First-principles data

compound & theory & remark & result \\
\hline
V_O filled by two H in amorphous In-Ga-Zn-O, In:Ga:Zn = 1:4:1 & DD-PBE0 & a learned potential made the glass; not checked against measurements & σ of ε(+2/0) over sites 0.33 eV; std. dev. of ε(+2/0) across sites, each charge state taken after any hop to lower energy 0.26 eV \\
interstitial O in amorphous InGaZnO4 of low density (5.24 g/cm³) & HSE06 (relaxed in HSE06) & a learned potential made the glass; not checked against measurements, and a related check on crystals missed & σ of ε(0/-2) over sites 0.19 eV; σ of ε(0/-1) over sites 0.25 eV; standard deviation over sites of the (0/-2) transition level above the valence band maximum 0.21 eV; standard deviation over sites of the (0/-1) transition level above the valence band maximum 0.23 eV; σ of ε(-1/-2) over sites 0.30 eV; standard deviation over sites of the (-1/-2) transition level above the valence band maximum 0.33 eV \\
interstitial H in a non-crystalline In-Ga-Zn mixed oxide (In:Ga:Zn = 2:1:1 by moles of metal) & HSE06 (relaxed in HSE06) & a learned potential made the glass; not checked against measurements; the RPA puts such levels lower in energy & standard deviation across defect sites of the +1/-1 thermodynamic transition level (non-hydride configurations excluded at charge -1) 0.17 eV \\
H-occupied O vacancy in amorphous In-Ga oxide with In:Ga = 2:1 & HSE06 (relaxed in HSE06) & a learned potential made the glass; not checked against measurements; the RPA puts such levels lower in energy; leaves out sites that trap nothing; some of its traps are shallow in r2SCAN, and may ionise in a larger cell & σ of ε(+1/-1) over sites 0.25 eV; std. dev. of ε(+1/-1) across sites, each charge state taken after any hop to lower energy 0.26 eV \\
interstitial H in a non-crystalline In-Ga-Zn mixed oxide (In:Ga:Zn = 4:1:1 by moles of metal) & HISS & a learned potential made the glass; not checked against measurements & standard deviation across defect sites of the +1/-1 thermodynamic transition level (non-hydride configurations excluded at charge -1) 0.15 eV \\